When Co substituting for Ag (site 2 of 2) in Ag3PS4 (Pmn21) (1 in 12) is calculated with LDA, the cell spin magnetic moment is 2 Bohr magnetons and the largest local magnetic moment (spin contribution) is 1.658 Bohr magnetons.
When a neutral sulfur vacancy (next to 3 Mn) in Mn$_{2}$SnS$_{6}$ (C2/m, #12) (27-atom cell) is calculated with BEEF-vdW (remark: doubtful: the moment doesn't fit the electron count, so bands are partly filled on this k-mesh), the cell spin magnetic moment is 19.78 Bohr magnetons and the largest local magnetic moment (spin contribution) is 3.449 Bohr magnetons.